compound, space group, system, method, remark, "shortest Au–Te bond length, q = -2 [angstrom]", "off-center distance of the Au dopant, charge state -2 [angstrom]"
monoclinic BiSbTe3, P2/m, "Au incorporated on the Bi sublattice (AuBi), ordered alloy", HSE, this charge state isn't settled, 2.66, 1.28